With MS-B86bl, we obtain for InAl2P2As [Cm] a calculated lowest direct bandgap of 1.970 eV.